First-principles data

Calculations on H interstitial in amorphous In-Ga-Zn-O (In:Ga:Zn = 3:1:2) (168-atom model no. 7) with HISS + transition-state theory with r²SCAN prefactors (remark: a learned potential made the glass; the activation energy is too high, to judge by measurements) yield a log D (base 10, D in cm²/s) for the +1 charge state at 100 °C of -19.3, a log D (base 10, D in cm²/s) for the +1 charge state at 200 °C of -15.4, a log D (base 10, D in cm²/s) for the +1 charge state at 300 °C of -12.8 and a log D (base 10, D in cm²/s) for the +1 charge state at 400 °C of -11.0.
Calculations on Rh(hfac)(CO)₂(ads) → Rh(hfac)(CO)(ads) + CO(ads) on Rh(111) bearing 23.5 B atoms per square nanometre (1.57 nm² cell, hfac: hexafluoroacetylacetonate) with RPBE//rev-vdW-DF2 (remark: the surface itself rearranges; the layer has a lower arrangement that the search missed; the barrier may be too high, as the path starts above the reactants' lowest state; the search may have missed a lower arrangement of the layer) yield a transition-state energy relative to the adsorbed reactant of 0.83 eV.
With HSE, we obtain for Sc_Al–Sc_Al in AlN (aluminum nitride) (lowest formation energy configuration for each q) (remark: not checked against measurements) a lowest principal elastic dipole moment at charge 0 (positive sign: defect expands the lattice) of 12.1 eV, an intermediate eigenvalue of the elastic dipole tensor in charge state 0 (positive for lattice expansion) of 21.8 eV and an elastic dipole tensor, max. principal value (q = 0, > 0 for expansion) of 22.2 eV.
With G0W0@ωB97X-D3(BJ)//ωB97X-D3(BJ), we obtain for gaseous InCl3 (name: indium trichloride) (remark: not checked against measurements) an electron binding energy of occupied level 2, numbered downward from the highest with degenerate levels taken together of 12.2 eV, an electron binding energy of occupied level 3, numbered downward from the highest with degenerate levels taken together of 12.7 eV, an electron binding energy of occupied level 4, numbered downward from the highest with degenerate levels taken together of 13.4 eV, an electron binding energy of occupied level 5, numbered downward from the highest with degenerate levels taken together of 15.5 eV, an electron binding energy of occupied level 6, numbered downward from the highest with degenerate levels taken together of 24.6 eV and an electron binding energy of occupied level 7, numbered downward from the highest with degenerate levels taken together of 25.2 eV.